{"formula": "hexagonal Rb3Sb", "sg": "No. 194", "xc": "r2SCAN+rVV10", "dNN(Rb–Sb) [Å]": 3.64, "minimum Rb–Rb interatomic distance [Å]": 3.70}
{"formula": "tetragonal Sc5Mg2Ni2Au", "sg": "No. 127", "xc": "r²SCAN", "dNN(Sc–Ni) [Å]": 2.55, "dNN(Sc–Au) [Å]": 2.90, "dNN(Mg–Ni) [Å]": 3.05}
{"formula": "CaNiCuGe2", "sg": "I-4m2", "xc": "r²SCAN", "dNN(Cu–Ge) [Å]": 2.38, "dNN(Ni–Ge) [Å]": 2.38, "dNN(Ca–Ge) [Å]": 3.17}
{"formula": "monoclinic Fe8Co2Ge", "sg": "No. 12", "xc": "r²SCAN", "dNN(Fe–Co) [Å]": 2.43, "minimum Fe–Fe interatomic distance [Å]": 2.47, "dNN(Fe–Ge) [Å]": 2.52}
{"formula": "tetragonal Y3In", "sg": "No. 139", "xc": "r²SCAN", "dNN(Y–In) [Å]": 3.41, "minimum Y–Y interatomic distance [Å]": 3.41}
{"formula": "cubic Li2Ca", "sg": "No. 227", "xc": "r²SCAN", "minimum Li–Li interatomic distance [Å]": 3.11, "dNN(Li–Ca) [Å]": 3.65}
{"formula": "monoclinic CsRb2UO4", "sg": "No. 12", "xc": "r2SCAN+U", "dNN(U–O) [Å]": 2.02, "dNN(Rb–O) [Å]": 2.75, "dNN(Cs–O) [Å]": 3.00}
{"formula": "hexagonal Zr3MnAl3Si2", "sg": "No. 189", "xc": "r²SCAN", "dNN(Mn–Al) [Å]": 2.54, "dNN(Al–Si) [Å]": 2.58, "dNN(Zr–Mn) [Å]": 2.78}